Calculated properties

AgCoPO4 (space group P-1) by r²SCAN+U+rVV10 -> net magnetic moment 0.00 μB/atom